Calculated properties

[DFT (LDA)] (110)-oriented β-Sn surface (I4₁/amd, no. 141), 6.3 Å thick film (remark: doubtful: it includes the strain energy of another functional's geometry): surface energy = 0.79 J/m2 [lab value: Sn (I41/amd): mean surface energy = 0.685 J/m² (at the melting point)]
[DFT-PBEsol] (001)-oriented lacunar spinel GaMo₄Se₈ surface, 10.1 Å thick film: surface energy = 0.45 J/m2
[BLYP] (112̄0)-oriented Ge₂NiPtTi₂ surface (R3m, no. 160), 4.1 Å thick film (remark: doubtful: it includes the strain energy of another functional's geometry): surface energy = 1.47 J/m2
[SevenNet-l3i5 (machine-learned potential)] (101̄0)-oriented hexagonal CdSe surface, 3.7 Å thick film: surface energy = 0.20 J/m2
[DFT-PBEsol] (112̄0)-oriented Cd₂ClP surface (P3m1, no. 156), 4.3 Å thick film: surface energy = 0.19 J/m2
[DFT-PBEsol] (100)-oriented FeB-type PtY surface, 10.4 Å thick film: surface energy = 1.48 J/m2
[PBE+D3(BJ)] Cu2Al5 (P-1), (010) surface, 5.7 Å film (remark: doubtful: it includes the strain energy of another functional's geometry): surface energy = 1.37 J/m2
[DFT-r2SCAN] CrMo3C2N2 (P-6m2), (11-20) surface, 5.6 Å film (remark: doubtful: it includes the strain energy of another functional's geometry): surface energy = 2.87 J/m2
[MACE-MPA-0 (machine-learned potential)] (101̄0)-oriented hexagonal BRh surface, 11.6 Å thick film: surface energy = 2.62 J/m2
[DFT (LDA)] (100)-oriented orthorhombic GePt surface, 11.5 Å thick film (remark: doubtful: it includes the strain energy of another functional's geometry): surface energy = 1.72 J/m2
[DFT-r2SCAN] (112̄0)-oriented AuGeY surface (P6₃mc, no. 186), 4.5 Å thick film (remark: doubtful: it includes the strain energy of another functional's geometry): surface energy = 1.29 J/m2
[PET-OMAD-S (machine-learned potential)] TiTaC2 (R-3m), (11-20) surface, 7.7 Å film: surface energy = 3.85 J/m2